gadolinium-doped tetragonal Hf0.5Zr0.5O2 (space group P42/nmc) with Gd on 6.25% of its cation sites and compensating vacancies on 1.56% of its O sites, on a (001) polar-phase template at +3% epitaxial strain, in its own energetically favored orientation, one Hf15Zr15Gd2O63 quasirandom configuration by r²SCAN+rVV10 (remark: not checked against measurements; the tetragonal cell is distorted, and is tetragonal only on average; 4f levels left out) → calculated band gap (counting any defect levels) 4.35 eV
hydrogenated amorphous silicon carbonitride (SiCN:H) with 39% H (modelled as Si36N22C28H54), reaction Si-C + NH3 → Si-NH2 + H-C of one molecule with one Si-C bond, at one 1.92 Å bond picked for a low transition state, with the attacked Si bonded to 2 N and 2 C, and the leaving C to 1 H and 3 Si at angles of 93°, 102° and 146° to the bond, in the product by r²SCAN+rVV10 (remark: the glass is a bond-switching model) → Bader charge of the attacked Si 2.98 e, Bader charge of the leaving C -1.49 e, Bader charge of the molecule's N -1.59 e, Bader charge of the transferred H 0.04 e